Calculated properties

Crystal  Symmetry  System  Theory  Result
(110) tetragonal Zr4CN3 surface  P4/mmm  11.5 Å film  DFT (LDA)  work function 2.98 eV
orthorhombic Cr5Mn3W4Ge2Si2  Fmm2  -  PBEsol+DMFT  calculated band gap 0.00 eV